| crystal | case | theory | remark | result |
|---|---|---|---|---|
| gaseous TaCp(CO)4 | partial pressure 10 Pa in 100 Pa of N$_{2}$ | unimolecular rate theory on ωB97M-V//PBE0-D3(BJ) | this method missed its lab check on main-group rates; the fastest channel needs a change of spin, so may be far slower; a ground state's spin is unsure | log10 of the upper limit to the total single-step unimolecular decomposition rate in s⁻¹ at 100 °C -6.0; log10 of the upper limit to the total single-step unimolecular decomposition rate in s⁻¹ at 200 °C -0.8; log10 of the upper limit to the total single-step unimolecular decomposition rate in s⁻¹ at 300 °C 2.6; log10 of the upper limit to the total single-step unimolecular decomposition rate in s⁻¹ at 400 °C 4.9; minimum possible temperature for the overall single-step unimolecular decomposition rate to reach 0.01 s⁻¹ 175 °C |
| bare (110) face of tungsten | tetrakis(dimethylamido)hafnium adsorbed on a full inhibitor layer of ethanethiol (bound by EtSH → C2H5S* + ½ H2; 6.1 per nm²), at a gas pressure of 10 Pa, in a 1.48 nm² simulation cell | transition-state theory on r²SCAN+rVV10 | not checked against measurements; with estimated vibrations | log10 of the equilibrium fractional coverage by the intact molecule at 250 °C, ignoring reactions -10.8 |
| β-Si3N4(0001) with 6.0 NH2 and 6.0 NH per nm² | Ta atom (in C8H24N4Ta; bonded to 4 N, and to N of the surface) of the adsorbed product of the step N-H* + Ta(NMe2)5 → N-Ta(NMe2)4* + HNMe2, coverage 0.67 per nm² | HSE06 ΔSCF on r²SCAN+rVV10 geometries | its lab check passed, but had no case like this; its calibration, in a metal, may not carry over; the product may have lower forms; less sure for a transition metal in a compound | Ta 4f7/2 core ionization energy (relative to the vacuum level of the surface with no adsorbate, calibrated using one experimental peak) 28.53 eV |
| cyclo[CH2CH2CH2CH2CH2] adsorbed on Ru(10-11) | - | rev-vdW-DF2 | - | longest C-C bond length in the adsorbate 1.55 Å |
| dissociative ionization of gas-phase GeHBr by electron impact to give GeH⁺ + Br + 2e⁻ | - | B2GP-PLYP-D3(BJ)//ωB97X-D3(BJ) | not checked against measurements | thermochemical threshold E$_{th}$(0 K) 11.18 eV |
| InGaZnO$_{4}$ in a low-density amorphous state at 4.75 g/cm³ | O atom (bonded to 1 In, 1 Ga and 1 Zn; 3.97 Å from the defect) at interstitial H (charge -1; as a hydroxyl; nearest metals Ga at 2.3 Å, Zn at 2.5 Å, Ga at 2.7 Å, Ga at 2.8 Å and Zn at 3.0 Å) | HSE06 on r²SCAN geometries | such values missed their lab check; a learned potential made the glass; it may ionize in a larger cell; metals trap two of the electrons, and in HSE06 such forms are almost never as stable as charge +1; includes a lasting rearrangement of the glass | C_Q(¹⁷O) 5.18 MHz |
| a-Al$_{2}$O$_{3}$ (7.2 F/nm²) | surface F atom (bonded to 2 Al; 2.4 Å below the adsorbate-free surface's top heavy atom) beside intact adsorbed BCl3, adsorbed at an areal density of 0.90/nm² | PBEsol ΔSCF on r²SCAN+rVV10 geometries | its lab check passed, but had no case like this; one small patch, and a learned potential made the glass; the surface is metastable, as it has a lower form; partly dissociated, with a bond stretched by over 18%; at best metastable, as a reacted form is lower; a bond of the surface opens | F 1s core ionization energy (relative to the vacuum level of the surface with no adsorbate, calibrated using one experimental peak) 692.91 eV |
| amorphous 5:1:6 indium-gallium-zinc oxide | O atom (neighbours Ga at 1.88 Å (which has 5 O), Zn at 2.00 Å (4 O), In at 2.12 Å (6 O); 2.57 Å from the defect) at an O vacancy holding two H (charge +1; as two H on metals; the missing O was bonded to 4 Zn; nearest metals Zn at 1.8 Å, Zn at 1.9 Å, Zn at 1.9 Å, Zn at 2.1 Å and Ga at 3.5 Å) | HSE06 on r²SCAN geometries | a learned potential made the glass; the structure isn't a minimum in HSE06; this form is never the stable one in HSE06 | isotropic hyperfine interaction constant of the ¹⁷O nucleus -12.9 MHz; oxygen-17 principal hyperfine parameter A of smallest magnitude -2.1 MHz; ¹⁷O hyperfine tensor eigenvalue of second-largest magnitude -2.2 MHz; principal ¹⁷O hyperfine coupling constant of largest magnitude -34.3 MHz |